First-principles data

Task: estimate the r2SCAN's bands fitted to HSE06's (with spin-orbit coupling) result for orthorhombic KCuO in Cmcm, orthorhombic (temperature: 600, bands: hse06, doping: 21).
Answer: signed HSE06+SOC energy gap of the underlying bands (negative = overlap) 2.38 eV

Task: estimate the r2SCAN's bands fitted to HSE06's (with spin-orbit coupling) result for monoclinic SrMo$_5$O$_8$ in P2$_1$/c, monoclinic (temperature: 900, bands: hse06, doping: 19).
Answer: signed HSE06+SOC energy gap of the underlying bands (negative = overlap) 0.67 eV

Q: What does r2SCAN's bands fitted to HSE06's (with spin-orbit coupling) give for monoclinic HfTeS in C2/m, monoclinic (temperature: 600, bands: hse06, doping: 20)?
A: The signed HSE06+SOC energy gap of the underlying bands (negative = overlap) is 0.00 eV.

Q: What does r2SCAN's bands fitted to HSE06's (with spin-orbit coupling) give for rhombohedral ZnNiO$_3$ in R$\bar{3}$, rhombohedral (temperature: 600, bands: hse06, doping: 21)?
A: The signed HSE06+SOC energy gap of the underlying bands (negative = overlap) is 2.58 eV.

Task: estimate the r2SCAN's bands fitted to HSE06's (with spin-orbit coupling) result for AgP2 in P21/c (temperature: 600, bands: hse06, doping: 21).
Answer: signed HSE06+SOC energy gap of the underlying bands (negative = overlap) 1.20 eV

Task: estimate the r2SCAN's bands fitted to HSE06's (with spin-orbit coupling) result for cubic CdTe$_2$ in Pa$\bar{3}$, cubic (temperature: 600, bands: hse06, doping: 19).
Answer: signed HSE06+SOC energy gap of the underlying bands (negative = overlap) 0.98 eV

Q: What does r2SCAN's bands fitted to HSE06's (with spin-orbit coupling) give for hexagonal WSi in P$\bar{6}$m2, hexagonal?
A: The signed HSE06+SOC energy gap of the underlying bands (negative = overlap) is -1.03 eV.

Q: What does r2SCAN's bands fitted to HSE06's (with spin-orbit coupling) give for orthorhombic ordered Sn$_{0.75}$Ge$_{0.25}$ in Pna2$_1$, orthorhombic (temperature: 300, bands: hse06, doping: 20)?
A: The signed HSE06+SOC energy gap of the underlying bands (negative = overlap) is -0.01 eV.

Task: estimate the r2SCAN's bands fitted to HSE06's (with spin-orbit coupling) result for ZnAl2GeN4 in I-4 (temperature: 600, bands: hse06, doping: 21).
Answer: signed HSE06+SOC energy gap of the underlying bands (negative = overlap) 4.11 eV

Q: What does r2SCAN's bands fitted to HSE06's (with spin-orbit coupling) give for orthorhombic ScWB$_4$ in Pbam, orthorhombic (temperature: 600, bands: hse06, doping: 20)?
A: The signed HSE06+SOC energy gap of the underlying bands (negative = overlap) is 0.32 eV.

Q: What does r2SCAN's bands fitted to HSE06's (with spin-orbit coupling) give for tetragonal Zn$_2$AuInSn$_2$Te$_8$ in P$\bar{4}$, tetragonal (temperature: 600, bands: hse06, doping: 19)?
A: The signed HSE06+SOC energy gap of the underlying bands (negative = overlap) is 0.70 eV.

Task: estimate the r2SCAN's bands fitted to HSE06's (with spin-orbit coupling) result for rhombohedral SnSb$_2$Te$_4$ in R$\bar{3}$m, rhombohedral (temperature: 600, bands: hse06, doping: 19).
Answer: signed HSE06+SOC energy gap of the underlying bands (negative = overlap) 0.12 eV

Q: What does r2SCAN's bands fitted to HSE06's (with spin-orbit coupling) give for Ba4PdAs2 in I-42d (temperature: 600, bands: hse06, doping: 19)?
A: The signed HSE06+SOC energy gap of the underlying bands (negative = overlap) is 0.93 eV.

Task: estimate the r2SCAN's bands fitted to HSE06's (with spin-orbit coupling) result for tetragonal SrSnBi$_2$ in I$\bar{4}$2d, tetragonal (temperature: 300, bands: hse06, doping: 20).
Answer: signed HSE06+SOC energy gap of the underlying bands (negative = overlap) -0.30 eV

Task: estimate the r2SCAN's bands fitted to HSE06's (with spin-orbit coupling) result for hexagonal ScAs (scandium arsenide) in P$\bar{6}$m2, hexagonal.
Answer: signed HSE06+SOC energy gap of the underlying bands (negative = overlap) -0.15 eV

Q: What does r2SCAN's bands fitted to HSE06's (with spin-orbit coupling) give for orthorhombic GeSbSe in Pnna, orthorhombic (temperature: 600, bands: hse06, doping: 19)?
A: The signed HSE06+SOC energy gap of the underlying bands (negative = overlap) is 1.70 eV.